Within RPBE//rev-vdW-DF2, CCOH* dissociation to CCO* + H* at the (211) surface of iridium is found to have a forward barrier Ea,fwd, referenced to the adsorbed reactant of 1.24 eV.
Within RPBE//rev-vdW-DF2, the reaction CH3N(CH3)CHC(CH2)O* → CH3N(CH2)CHC(CH2)O* + H* on Cu(111) is found to have a forward barrier Ea,fwd, referenced to the adsorbed reactant of 0.93 eV.
the reaction cyclo[CH2CH2CH2CHCHCH]* → chd* + H* on Si-terminated Mo3Si(110) (chd: 1,3-cyclohexadiene) was studied in r2SCAN+rVV10//rev-vdW-DF2 (remark: the same calculation in rev-vdW-DF2 missed its lab check), where its forward barrier Ea,fwd, referenced to the adsorbed reactant equals 1.12 eV.
Within r2SCAN+rVV10//rev-vdW-DF2, the elementary step CHOH* + * → COH* + H* on Al₃Ti(110) with Al termination (remark: the same calculation in rev-vdW-DF2 missed its lab check) is found to have a forward barrier Ea,fwd, referenced to the adsorbed reactant of 0.58 eV.